ordered GaSb0.875P0.125 (P3m1); DFT (LDA) (remark: doubtful: it includes the strain energy of another functional's geometry); E_mix (ref. GaP and GaSb, both P63mc) 18.82 meV per atom
ordered GaSb0.25P0.75 (P63mc); DFT (PBEsol); E_mix (ref. GaP and GaSb, both P63mc) 39.25 meV per atom